DFT results

compound; space group; case; functional; remark; result
GaN; -; Be in an interstitial position paired with Be on the Ga site (Be_i–Be_Ga), charge +1, Cs symmetry, local vibrational mode: the 4th highest of 10, mostly of atoms other than the defect's Be and Be, in a phonon gap; r²SCAN; -; "share of the mode's kinetic energy (on an N 1.77 Å from the defect's Be, the higher in share of 2 such) 0.36; share of the mode's kinetic energy (on an N 1.77 Å from the defect's Be, the lower in share of 2 such) 0.35; share of the mode's kinetic energy (on an N 1.79 Å from the defect's Be) 0.10"
C-type Y2O3; -; Si on the Y site paired with N on the O site (SiY–NO), charge +1, C1 symmetry, local vibrational mode: the 5th highest of 5, mostly of atoms other than the defect's Si and N; r²SCAN; may lie within the host's longitudinal optical band; "share of the mode's kinetic energy (on an O 3.05 Å from the defect's N) 0.58; share of the mode's kinetic energy (on a nearby O) 0.07"
InP; -; P on the In site paired with Mg on the In site (PIn–MgIn), charge 0, C1 symmetry, local vibrational mode: the 4th highest of 12 found about its light atoms; r²SCAN; "further local modes may be missing; may lie within the host's longitudinal optical band"; "share of the mode's kinetic energy (on a P 2.30 Å from the defect's P) 0.04; share of the mode's kinetic energy (on a P 2.25 Å from the defect's P) 0.03"
GaAs; -; O on the As site paired with Mg on the Ga site (OAs–MgGa), charge 0, Cs symmetry, local vibrational mode: the 2nd highest of 4; r²SCAN; -; "share of the mode's kinetic energy (on the defect's O) 0.92; share of the mode's kinetic energy (on a Ga 1.97 Å from the defect's O, the higher in share of 2 such) 0.03; share of the mode's kinetic energy (on a Ga 1.97 Å from the defect's O, the lower in share of 2 such) 0.03; angle of the motion from a ⟨110⟩ direction (for the defect's O) 1 degrees"
diamond-cubic Ge; Fd-3m; Al on Ge's site next to interstitial F, at the measured lattice, charge -2, C3v symmetry, local vibrational mode: the 2nd highest of 2, 2-fold degenerate; r²SCAN; -; "share of the mode's kinetic energy (on the defect's Al) 0.78; share of the mode's kinetic energy (on a Ge 2.44 Å from the defect's Al, the highest in share of 3 such) 0.07; share of the mode's kinetic energy (on a Ge 2.44 Å from the defect's Al, the 2nd highest in share of 3 such) 0.07; share of the mode's kinetic energy (on a Ge 2.44 Å from the defect's Al, the 3rd highest in share of 3 such) 0.07"
α-quartz GeO2; P3121; Al on Ge's site next to Si on Ge's site, charge -1, C1 symmetry, local vibrational mode: the 8th highest of 11, in a phonon gap; r²SCAN; -; "share of the mode's kinetic energy (on a nearby Ge) 0.04; share of the mode's kinetic energy (on an O 1.75 Å from the defect's Al, the lower in share of 2 such) 0.03"
AlN; -; N self-interstitial paired with a N self-interstitial (N_i–N_i), charge 0, C1 symmetry, local vibrational mode: the highest of 3, mainly a stretch of N-N; r²SCAN; -; "share of the mode's kinetic energy (on one of the defect's two N) 0.50; share of the mode's kinetic energy (on the other of the defect's two N) 0.49; angle of the motion from the c axis (for one of the defect's two N) 38 degrees"
AlAs; -; H in an interstitial position paired with the Al vacancy (H_i–V_Al), charge -2, C3v symmetry, local vibrational mode: the 2nd highest of 2, a bend or wag of H across its bond to As, 2-fold degenerate; r²SCAN; -; share of the mode's kinetic energy (on the defect's H) 0.90